First-principles data

| formula | space group | case | theory | remark | surface energy per unit area [J m-2] |
|---|---|---|---|---|---|
| TiAl5 | Cmmm | (010) facet, 12.5-Å-thick slab | HSE06 hybrid DFT | doubtful: it includes the strain energy of another functional's geometry | 1.0 |